* orthorhombic LiNbB₄ (Immm): PBE cell volume per atom 9.0 A^3/atom